Computed values

With r²SCAN, we obtain for BaSr3O3 in Imm2, #44 (+0.5% (001) biaxial strain) a hole mass (harmonic mean over directions) of 0.589 m_e, an energy relative to the unstrained cell of 0.102 meV/atom and a mean in-plane stress, positive in tension of 0.152 GPa.
With PBEsol, we obtain for Ag2HgBr2I2 in P1, #1 (remark: without LO-TO splitting) a highest zone-center phonon of 147 cm-1.
Calculations on Ti2NiZn5 in I4/mmm, #139 (-0.5% (110) biaxial strain) with HSE06 yield a density of states within about 0.2 eV of the Fermi level of 0.480 states/eV per atom, an energy relative to the unstrained cell of 0.252 meV/atom and a mean in-plane stress, positive in tension of -0.580 GPa.
Calculations on caesium hexafluoroosmate(V) (CsOsF6) in R-3m, #166 (uniaxial strain ε = +0.5% along [1-100]) with AM05 (remark: doubtful) yield an electron effective mass of 5.46 m_e.
Calculations on lithium scandium oxide (LiScO2) in R-3m, #166 with PBEsol yield a lowest optical phonon at the zone centre (negative if imaginary) of -134.0 cm⁻¹, a mean electronic relative permittivity of 3.769, a long-wavelength refractive index (mean over directions) of 1.941 and a birefringence (extraordinary less ordinary index) of -0.296.
With PBEsol, we obtain for ZnSiSb2 in Pna21, #33 a computed smallest direct gap of 0.336 eV.
With r2SCAN+rVV10, we obtain for WMo3S2Te6 in Imm2, #44 (+1% (010) biaxial strain) a lattice constant a of 3.478 Å, a lattice constant b of 28.13 Å, a lattice constant c of 5.999 Å, a density of 7.364 g/cm³, a mean distance to the nearest neighbour of 2.625 Å and a shortest distance from Mo to its first shell of neighbours of 2.439 Å.
With r2SCAN+D3(BJ), we obtain for monochlorogermane (GeH3Cl) in Cmc21, #36 an electron effective mass of 0.56 m_e.
Measurements on CsLuO2 (phase not stated) find a density of 7.8 g/cm³. With PBEsol, we obtain for CsLuO2 in R-3m, #166 a density of 8.195 g/cm³, a mean distance to the nearest neighbour of 2.455 Å, a lattice constant a of 3.435 Å, a lattice constant c of 20.22 Å and a mean distance from the Lu site to its 6 nearest neighbours of 2.270 Å.
Calculations on Sr2BiTaO6 in Amm2 (on the lattice of Ba2BiTaO6) with r²SCAN yield a mean distance to the nearest neighbour of 2.105 Å and a mean distance from the Sr site to its 11 nearest neighbours of 3.081 Å.
With PBEsol, we obtain for Sn8GeSi7 in P-4, #81 a formation energy of 0.12 eV/atom.
With BEEF-vdW, we obtain for VMo2SiN2 in P4mm a volume of 11.5 Å³/atom.